compound & space group & system & measured & theory & remark & result \\
\hline
GaAlP$_2$ & #8 & neutral P-site vacancy (site 3 of 6), supercell size: 36 atoms & - & r²SCAN & - & total magnetic moment per cell 0.924 Bohr magnetons; maximum atom-resolved spin moment 0.170 Bohr magnetons \\
TiSn$_2$Se$_6$ & #148 & two-dimensional (2D) nanosheet, thickness 1 layer & - & PBE+D3(BJ) & - & work function φ 5.87 eV \\
SnSiO$_4$(010) surface & #65 & slab thickness = 9.6 Å & - & PBE & - & valence band maximum below the vacuum level 6.90 eV \\
BaSr3 & Fm-3m & - & - & r²SCAN & - & compression modulus 11 GPa \\
Ga$_3$AlAs$_4$ & #156 & - & Ga0.75Al0.25As (alloy, F-43m): band gap = 1.81 eV (film, 300 K, direct, reflectivity) & PBEsol & - & calculated electronic band gap 0.58 eV \\
CsK$_3$Br$_4$ & #229 & Se atom occupying a Br lattice site, x_Se = 6.25% & - & PBEsol & - & calculated largest E$_g$ near the Fermi energy 2.779 eV; calculated HOMO-LUMO gap 0.198 eV \\
La2MgIn9 & P-3m1 & - & - & PET-OMAD-S (machine-learned potential) & - & transverse acoustic velocity v$_T$ in polycrystalline form 1.050 km s⁻¹; Debye temperature from elastic constants 120.9 K \\
CaMgGe$_2$Si$_2$ & #160 & neutral Ge on the Si site (site 1 of 2), 24-atom host supercell, chemical potentials taken from the elemental phases & - & PET-OMAD-S (machine-learned potential) & - & E$_{form}$ -0.12 eV \\
SnGeSi & #156 & neutral Ge-site vacancy (next to 4 Si), supercell size: 24 atoms & - & r²SCAN & - & N(E) within ~0.4 eV of E$_F$ 0.179 states/eV per atom \\
InBTeF$_4$ & #216 & Br atom occupying a Te lattice site, 1 out of 4 & - & PBE & - & unit-cell edge length a 7.720 Å; average distance from the impurity site to the 20 nearest atoms 3.281 Å; ΔV/V (per-atom volumes) -0.128 % \\
AsPTe$_3$ & #12 & two-dimensional (2D) nanosheet, thickness 1 layer & - & PET-OMAD-S+D3(BJ) (machine-learned potential) & - & cleavage energy E$_{cl}$ 0.90 J/m^2 \\
hexagonal Na$_3$Sb(0001) surface & - & slab thickness = 14.2 Å & Na3Sb (P63/mmc): electron affinity = 2.1 eV & PBE & - & EA 2.25 eV \\
HfRuSr₂O₆ & I4/m & F replacing O (FO) (4-fold site), 16.7% F-doped & - & LDA & - & total magnetic moment per cell 0.896 Bohr magnetons; maximum atom-resolved spin moment 0.649 Bohr magnetons \\
Hf$_3$Nb$_5$N$_8$ & #25 & - & - & r²SCAN & - & N(E) within ~0.4 eV of E$_F$ 0.291 states/eV per atom \\
TiTaSi4 & Amm2 & neutral Si vacancy (site 2 of 4), 30-atom cell, from the pure elements & - & PET-OMAD-S (machine-learned potential) & - & E$_{form}$ 0.27 eV \\
TiSeTe & #164 & neutral Se on the Te site, biaxially strained by +1% in the (0001) plane (ordered-cell indices), supercell of 24 atoms & - & optB88-vdW & - & N(E) within ~0.4 eV of E$_F$ 0.556 states/eV per atom \\
In$_2$GaAl$_2$Sb$_5$(100) surface & #44 & slab thickness = 9.1 Å & - & PET-OMat-S (machine-learned potential) & - & surface energy 0.43 J/m^2 \\
cubic SrTiO3 & Pm-3m & - & longitudinal speed of sound = 8.03 km/s (perovskite structure, polycrystal), transverse speed of sound = 4.778 km/s (perovskite, 298 K, Hill average of single-crystal elastic constants, ultrasonic pulse), Debye temperature = 689.6 K (perovskite, cubic, 298 K, from elastic constants, Hill average of single-crystal constants, ultrasonic pulse) & SevenNet-0 (machine-learned potential) & - & polycrystalline longitudinal elastic wave velocity v$_l$ 7.756 km s⁻¹; transverse acoustic velocity v$_T$ in polycrystalline form 4.463 km s⁻¹; Debye temperature from elastic constants 639.8 K \\
CuGaS2 & R-3m & Ge substituting for Ga, 1 in 7 & - & PBEsol & - & N(E) within ~0.4 eV of E$_F$ 0.358 states/eV per atom \\
Nb$_5$CN$_4$ & #87 & - & - & PBEsol & - & unit-cell edge length a 6.977 Å; length of lattice vector c 4.368 Å \\
NiO & #166 & - & ordered moment = 2 μB (rhombohedral, for Ni, neutron diffraction) & r²SCAN & - & maximum atom-resolved spin moment 1.543 Bohr magnetons \\
GdPd$_3$ & #221 & - & - & PBE & - & average Fermi velocity 4.908 10⁵ m/s; maximum atom-resolved spin moment 7.069 Bohr magnetons \\
Al$_3$B$_3$N$_3$SbP$_2$ & #189 & - & - & PET-OMAD-S (machine-learned potential) & doubtful: it includes the strain energy of another functional's geometry & mixing enthalpy with respect to P$\bar{6}$m2 AlBNP and P$\bar{6}$m2 AlBNSb -49.45 meV per atom \\
Mo2Te3S & Cm & sheet, 1 layer & - & r2SCAN+rVV10 & doubtful & EA 4.25 eV \\